First-principles data

LaScAl₂O₆ (P3̄m1), +1% [112̄0] uniaxial strain | GGA-PBEsol | cell volume per atom: 11.8 A^3/atom
Heusler MnFe₂Si, under biaxial strain of +2% in the (001) plane | DFT-LDA | electronic DOS in a window of about ±0.2 eV centered on the Fermi energy: 0.862 states/eV per atom | ⟨v_F⟩: 1.464 10⁵ m/s | spin polarisation of the electronic states near the Fermi level: 92.65 % | largest on-site spin moment: 2.278 Bohr magnetons | MAE per atom (> 0 for easy axis): -0.015 meV atom⁻¹ | magnetocrystalline anisotropy energy density (positive for an easy axis): -0.227 MJ/m³
tetragonal CHN (I4mm), at 2 GPa | HISS | calculated VBM–CBM gap: 8.74 eV
Na₂PtO₃ (C2/m) | GGA-PBEsol | lowest optical phonon frequency at Γ (imaginary shown as negative): 128.5 cm-1 | one-third of the trace of the high-frequency dielectric tensor: 5.219 | static refractive index n(0) averaged over directions: 2.284
AgRh₂CoAl₄ (R3̄m) | HSE06 hybrid DFT (remark: doubtful: it includes the strain energy of another functional's geometry) | heat of formation: -0.70 eV/atom
Mg3CdSnO6 (R3m) | PET-OMat-S (machine-learned potential) | stiffness matrix element C44: 21.63 GPa | isotropic Poisson ratio (VRH): 0.380 | polycrystalline longitudinal elastic wave velocity v_l: 5.620 km/s | shear sound speed (polycrystalline): 2.475 km/s | Debye characteristic temperature from elastic data: 346.7 K
ZnInGaSe₃Te (P1), +2.4% [100] uniaxial strain | PBEsol+D3 | calculated E_g^dir: 0.997 eV
Rb₄HfS₄ (I4̄2m) | PET-OMat-S (machine-learned potential) | heat of formation: -1.32 eV/atom
Ba₂Bi₂O₇ (C2/m), -3.6% (010) biaxial strain, out-of-plane dimension fixed | r2SCAN meta-GGA | electron effective mass m*: 0.63 m0
Mo₃Fe₂ (P4/mmm) | GGA-PBEsol | heat of formation: 0.17 eV/atom
K₂NaLaF₆ (I4/m), +1.5% (001) biaxial strain, out-of-plane dimension fixed | HSE06 hybrid DFT | calculated VBM–CBM gap: 8.10 eV
Na2InH5 (P4/mmm) | HSE06 hybrid DFT | calculated E_g^dir: 1.719 eV | directionally averaged hole effective mass (harmonic mean): 0.714 m0
ordered Rb₁.₅K₀.₅CdPb (Pm) | PET-OMAD-S (machine-learned potential) | Hill-averaged shear modulus G_H: 6.19 GPa | modulus of elasticity (Hill average): 15.69 GPa | isotropic Poisson ratio (VRH): 0.268 | polycrystalline longitudinal elastic wave velocity v_l: 2.021 km/s | shear sound speed (polycrystalline): 1.138 km/s | Debye characteristic temperature from elastic data: 109.7 K
ZrNbMn₂ (I4₁/amd), ferromagnetic configuration | r2SCAN meta-GGA (remark: doubtful: it includes the strain energy of another functional's geometry) | heat of formation: 0.08 eV/atom
Al₆Se₅S (P3m1), P = 1.5 GPa | r²SCAN+D4 | electron effective mass m*: 0.44 m0
MgSn₃PbSe₅ (Cm), -0.5% [001] uniaxial strain | r2SCAN meta-GGA | cell volume per atom: 26.7 A^3/atom
C₁₈H₁₅IF₃NO (P1) | SevenNet-l3i5+D3(BJ) (machine-learned potential) | compression modulus: 11 GPa
Al₆MoO₁₂ (R3̄) | MACE-MPA-0+D3(BJ) (machine-learned potential) (remark: without LO-TO splitting) | highest-frequency Γ mode without LO–TO splitting: 824 cm-1
Zr₂Ru₆C (Fm3̄m) | r2SCAN meta-GGA | heat of formation: -0.36 eV/atom
SrGe₂I₆ (C2/m), under biaxial strain of +2% in the (001) plane | r²SCAN+rVV10 | lattice parameter a: 18.98 Å | cell length b: 4.467 Å | lattice constant c: 8.689 Å | mass per unit volume: 4.581 g cm⁻³ | mean nearest-neighbor separation: 3.037 Å | shortest I–X distance (X in the first shell): 2.966 Å
Co₄Ga₃Pb (R3̄m) | r2SCAN meta-GGA | compression modulus: 138 GPa
Cu5Sn (R32) | optB88-vdW | electronic DOS in a window of about ±0.2 eV centered on the Fermi energy: 0.277 states/eV per atom
GaAl₄N₂As₃ (I4̄m2) | SG4 (remark: doubtful) | directionally averaged hole effective mass (harmonic mean): 0.410 m0
PbSn₂Cd₂Te₅ (I4mm), at the lattice parameters of PbSn₂Zn₂Te₅ | GGA-PBEsol | electronic DOS in a window of about ±0.2 eV centered on the Fermi energy: 0.187 states/eV per atom